* BaSi(PO4)2 (C2/m), T = 600 K: r2SCAN meta-GGA heat-carrier mean free path (median) 2.3 nm, median group velocity vg of the heat carriers 3.1 km/s, median phonon scattering time for heat-carrying modes 0.69 ps
* Ni2MnSnO6 (R3), T = 600 K: r2SCAN+U heat-carrier mean free path (median) 44 nm, median group velocity vg of the heat carriers 3.7 km/s, median phonon scattering time for heat-carrying modes 9.5 ps
* ZnMoN2 (P63/mmc), at 300 K: r2SCAN meta-GGA heat-carrier mean free path (median) 14 nm, median group velocity vg of the heat carriers 3.8 km/s, median phonon scattering time for heat-carrying modes 3.2 ps
* AgGeSbO5 (C2/c), T = 300 K: r2SCAN meta-GGA heat-carrier mean free path (median) 8.1 nm, median group velocity vg of the heat carriers 2.2 km/s, median phonon scattering time for heat-carrying modes 3.3 ps